[r²SCAN] beta-silicon nitride (No. 176), Bi_Si center, charge +1 (remark: such values missed their lab check): N 1s binding energy shift from the defect-free crystal in the initial-state approximation, for one atom 2.0 Å from the defect centre (lower value of 2 site types at this distance) = 0.94 eV, N 1s BE(defective) − BE(pristine), initial state only, 3-atom mean for the higher-valued of 2 kinds of site at 2.0 Å from the defect centre = 1.21 eV, initial-state N 1s core-level binding energy shift relative to the pristine crystal for an atom 2.9 Å from the defect center = 1.06 eV, mean initial-state N 1s binding energy shift of 3 atoms at 3.3 Å from the defect centre, relative to the pristine crystal = 0.73 eV
[rev-vdW-DF2] bare Au(111), ordered monolayer of the carboxylic acid C5H10O2 (R-COOH → RCOO* + ½ H2, R = butyl), 5.49 molecules per nm², 2 per cell (remark: this kind of calculation missed its lab check; such tilts were far too large; without the herringbone reconstruction): mean chain tilt from the substrate normal = 39 °
[r2SCAN+rVV10] borosilicate glass with an atomic ratio B:Si = 4:15 (modeled as Si30B8O72), reaction B-O + HF → B-F + H-O of one molecule with one B-O bond, at one 1.36 Å bond picked as typical, with the attacked B bonded to 3 O, and the leaving O to 1 B and 1 Si at an angle of 125° to the bond, with the molecule beside it, before it reacts (remark: the glass is a bond-switching model): Bader effective charge of the B being attacked = 2.42 e, Bader charge on the leaving O atom = -1.61 e, q_Bader(F of the molecule) = -0.79 e, Bader effective charge of the H atom that undergoes transfer = 0.75 e
[PBEsol ΔSCF on r2SCAN geometries] wurtzite gallium(III) nitride (No. 186), O_i center, charge 0, atom: Ga with 1 O at 1.81 Å and 3 N at 1.91 to 1.94 Å, 1.8 Å from the defect (remark: such values missed their lab check, which had only other elements): Ga 2p core-level shift relative to the perfect crystal = 0.02 eV
[ωB97X-D3(BJ)] gaseous Ir(acac)(C2H4)⁻, doublet, anion of: (acetylacetonato)(ethylene)iridium: ZPVE = 4.481 eV
[r²SCAN] amorphous indium gallium oxide (In:Ga = 1:2) with self-trapped holes forming a peroxide defect of charge +2, on atoms within a few Å of an O site at the top of the valence band, originally bonded to In at 2.02 Å, In at 2.08 Å, In at 2.12 Å, Fermi level at the conduction band minimum, against the perfect film (remark: a learned potential made the glass; not checked against measurements, and a related check on crystals missed; one site in one model): charged-state formation energy (q = +2) = 3.41 eV
[r2SCAN+rVV10] amorphous SiO2 with 4.1 OH/nm², reaction O-H* + Si2H6 → O-SiH3* + SiH4 (first ligand exchange), 1.45 nm² cell (remark: one patch of a glass that a learned potential made): change in activation energy on including ZPE, with the adsorbed state as the initial state = -0.06 eV, ZPE correction to the transition state energy, referenced to the separated reactants = -0.03 eV, ΔE_ZPE of adsorption, prior to reaction = 0.03 eV, zero-point vibrational contribution to the energy of reaction, from isolated reactants to isolated products = -0.04 eV
[LAK on r2SCAN geometries] InGaZnO4 (amorphous, quench rate = 270 K/ps), O atom (neighbours Ga at 1.83 Å (which has 3 O), In at 2.17 Å (6 O), In at 2.21 Å (5 O), In at 2.21 Å (6 O); 2.88 Å from the defect) at an O vacancy (charge +1; the missing O was bonded to 1 In, 1 Ga and 1 Zn; nearest metals Zn at 1.7 Å, Ga at 2.1 Å, In at 2.5 Å, Ga at 3.2 Å and Ga at 3.5 Å) (remark: a learned potential made the glass; this form is never the stable one in HSE06): s-projected atomic spin population (PAW sphere) = 0.006 electrons, p component of the local spin magnetization in the PAW sphere = 0.063 electrons
[HSE06 on r2SCAN+rVV10 geometries] perovskite BaTiO3:Sn (1 Sn_Ti per 8 f.u.), stress-free (remark: not checked against measurements): total energy relative to the perovskite end members (0.875 BaTiO3 + 0.125 BaSnO3) = -4.5 meV per formula unit
[rev-vdW-DF2] NiCl* on the Ni-terminated δ-Ni2Si(100) surface (axes b < a < c): shortest Ni-Si distance (adsorbate Ni, surface Si) = 2.25 Å, shortest Ni-Ni bond length at the adsorbate/surface interface = 2.45 Å, shortest Cl-Ni distance (adsorbate Cl, surface Ni) = 2.43 Å, intra-adsorbate Ni–Cl bond length = 2.21 Å
[ωB97M-V//ωB97X-D3(BJ)] gas-phase reaction Hf(CH3)2Cp2 + cyclo[NHSiH2NHSiH2] → Hf(NHSiH2NHSiH2CH3)(CH3)Cp2, second reactant: a molecular model of a silazane ring of two Si; surface modeled: silicon nitride (remark: not checked against measurements; a structure keeps a stray imaginary mode): enthalpy change from reactants to products at 298 K = -154.6 kJ/mol, Gibbs free energy of reaction at 100 °C and 1 bar = -88.2 kJ/mol, Gibbs free energy of reaction at 200 °C and 1 bar = -69.3 kJ/mol, Gibbs free energy of reaction at 300 °C and 1 bar = -50.4 kJ/mol, Gibbs free energy of reaction at 400 °C and 1 bar = -31.4 kJ/mol
[vdW-DF2] PF3/Cu(111), clean surface, coverage 1.14 per nm², intact: shortest adsorbate–surface P–Cu distance = 2.32 Å
[a collision-limit estimate on ωB97M-V//PBE0-D3(BJ)] gas-phase reaction GeMe3(NHMe) → GeMe3 + NHMe (remark: not checked against measurements): upper-bound log10 k(p→∞) at 200 °C, with k in s⁻¹ = -18.5, upper-bound log10 k(p→∞) at 300 °C, with k in s⁻¹ = -12.0, upper-bound log10 k(p→∞) at 400 °C, with k in s⁻¹ = -7.5
[ωB97M-V//ωB97X-D3(BJ)] gas-phase dissociative electron attachment e⁻ + SbEtCl2 → SbCl2⁻ + C2H5 (remark: not checked against measurements; a ground state's spin is unsure): thermochemical threshold at 0 K = 0.51 eV
[r2SCAN+rVV10] sixfold-coordinated site on ScF3(100), reaction Sc* + 3 F* → Sc vacancy + ScF3(g) at a top Sc atom (originally bonded to 6 F), 1.62 nm² cell (remark: not checked against measurements; includes a rearrangement of the surface; the vacancy's form may be peculiar to r2SCAN+rVV10): desorption energy of the volatile etch product = 4.58 eV
[ωB97M-V//ωB97X-D3(BJ)] gas-phase ion-pair formation e⁻ + dmbd → CH3C(CH2)CCH2⁺ + CH3⁻ + e⁻, parent molecule: 2,3-dimethyl-1,3-butadiene (remark: not checked against measurements): thermochemical threshold at 0 K = 10.98 eV
[ωB97M-V//ωB97X-D3(BJ)] gas-phase ion-pair formation e⁻ + As(SiMe3)Cl2 → AsCl2⁻ + SiMe3⁺ + e⁻ (remark: not checked against measurements; a ground state's spin is unsure): thermochemical threshold at 0 K = 7.09 eV
[LAK on r2SCAN geometries] amorphous In-Ga-Zn-O (In:Ga:Zn = 10:1:1), O atom (bonded to 3 In and 1 Zn at 1.92 to 2.20 Å), defect-free, quenched sample 4 (remark: such values missed their lab check; a learned potential made the glass): nuclear quadrupole coupling constant C_Q of ¹⁷O = -2.16 MHz
[RPBE on rescaled r2SCAN geometries] molybdenum (Mo) (No. 229), freestanding 1.1 nm (100) film, 7 atomic layers, with 10.1 F atoms/nm² adsorbed in an ordered layer on the top face, 300 K, current along [011] (remark: not checked against measurements): ballistic conductance per unit width G/W = 11.7 G₀/nm, ballistic conductance per unit area = 0.818 ×10¹⁵ S/m², Sharvin conductance per unit area relative to the bulk value = 0.700, conductivity ratio σ/σ_bulk assuming equal, constant relaxation times = 0.349
[RPBE//r2SCAN+rVV10] initially bare cubic TaN(100), after replacing 7.8 N per nm² by O, 0.77 nm² cell (remark: a rebuilt layer, which a real surface needn't reach; the starting surface has a lower form): φ = 5.03 eV, ΔΦ relative to the unmodified surface = 2.09 eV
[transition-state theory on r2SCAN+rVV10] Si36O75H6 model of amorphous SiO2 with a 1:6 OH-to-Si ratio, reaction Si-OH + HF → Si-F + H2O of one molecule with one Si-OH bond, at one 1.62 Å bond picked for a low transition state, with the attacked Si bonded to 4 O, and the leaving O to 1 H and 1 Si at an angle of 122° to the bond (remark: not checked against measurements; the glass is a bond-switching model; the highest of 2 saddles; counted from a lower form of the glass; no tunnelling or back reaction): base-10 logarithm of the per-bond reaction rate in s⁻¹ under equilibrium with the gas phase (p = 1 bar, T = 400 °C) = 2.0, base-10 logarithm of the per-bond reaction rate in s⁻¹ under equilibrium with the gas phase (p = 1 bar, T = 900 °C) = 3.3
[r2SCAN+rVV10] Al substituting for Hf at the 180° domain wall on (010) in ferroelectric orthorhombic (Pca2_1) HfO2, with the tetragonal pattern kept and the polar layers in register, charge -1, defect at (0, 0, 0) of the non-polar parent's cell, one defect per 53 Å² of wall (remark: not checked against measurements; the wall slides freely from some places; uncorrected for its images' field, which can attract the wall): E_bind (defect–wall, positive when attractive) = 0.295 eV
[r2SCAN+rVV10] substrate-free TiO2 film (tetragonal rutile, P42/mnm) with (100) orientation and 3 layers of cations, bare (remark: this method missed its lab check): surface relaxation of the metal-layer spacing d_1,2 compared with the bulk crystal (first layer outermost, mean of both surfaces) = -1.9 %
[r2SCAN+rVV10] wz-AlN with a cation-site Lu concentration of 8.33%, (0001) film at -2% biaxial strain, one quasi-random Al44Lu4N48 cell, uniform polarization reversal through the layered hexagonal structure: volume per cation site (TS) = 19.08 Å3, c/a at the transition state = 1.488, computed band gap (at the transition state) = 3.36 eV